Calculated properties

With ωB97X-D3(BJ), we obtain for gaseous Hf(OMe)4(NMe3) (name: tetramethoxo(trimethylamine)hafnium) a Hirshfeld charge on the Hf atom of 0.77 e, a least positive Hirshfeld charge on one methoxo ligand of -0.25 e, a most positive Hirshfeld charge on one methoxo ligand of -0.23 e and a Hirshfeld charge on the trimethylamine ligand of 0.22 e.
Calculations on gaseous Hf(SiH3)(NMe2)3⁻ (doublet, anion of: tris(dimethylamido)(silyl)hafnium) with ωB97X-D3(BJ) (remark: the ion is at best metastable) yield a Hirshfeld charge on the Hf atom of 0.46 e, a Hirshfeld charge on the silyl ligand of -0.50 e, a least positive Hirshfeld charge on one dimethylamido ligand of -0.34 e, a most positive Hirshfeld charge on one dimethylamido ligand of -0.29 e, a Hirshfeld spin population on the Hf atom of 0.65 and a Hirshfeld spin population on the silyl ligand of 0.20.